EAM (force field) run on TiCu [P4/mmm] finished: total-energy difference E − E_C2/m = -148.3 meV atom⁻¹
SevenNet-0 (machine-learned potential) run on ilmenite-type MgTiO3 finished: total-energy difference E − E_C2/m = -49.81 meV atom⁻¹
AM05 run on Li2FeCoO4 [No. 166] (remark: doubtful: it includes the strain energy of another functional's geometry) finished: total-energy difference E − E_C2/m = -42.33 meV atom⁻¹
r2SCAN+rVV10 run on TaTe2 [No. 205] (remark: doubtful: it includes the strain energy of another functional's geometry) finished: total-energy difference E − E_C2/m = 414.8 meV atom⁻¹
DFT-LDA run on ZrTiN2 [No. 166] (remark: doubtful: it includes the strain energy of another functional's geometry) finished: total-energy difference E − E_C2/m = -2.87 meV atom⁻¹
DFT-LDA run on Ga2O3 [No. 148] finished: total-energy difference E − E_C2/m = 26.66 meV atom⁻¹
GGA-PBEsol run on rhombohedral LiNbO3 [No. 161] finished: total-energy difference E − E_C2/m = -49.48 meV atom⁻¹
PBE+D3(BJ) run on LiNbO3-type ZnSnO3 (remark: doubtful: it includes the strain energy of another functional's geometry) finished: total-energy difference E − E_C2/m = -50.60 meV atom⁻¹
DFT-LDA run on As2SeTe2 [No. 160] (remark: doubtful: it includes the strain energy of another functional's geometry) finished: total-energy difference E − E_C2/m = -55.09 meV atom⁻¹
PET-MAD-S 1.6 (machine-learned potential) run on 2H-SiGe finished: total-energy difference E − E_C2/m = 24.12 meV atom⁻¹
r2SCAN+D3(BJ) run on trigonal Se [P3121] finished: total-energy difference E − E_C2/m = -192.5 meV atom⁻¹
GGA-PBE run on NbAs2 [No. 12], starting from the C2 structure (remark: doubtful: it includes the strain energy of another functional's geometry) finished: total-energy difference E − E_C2/m = 0.11 meV atom⁻¹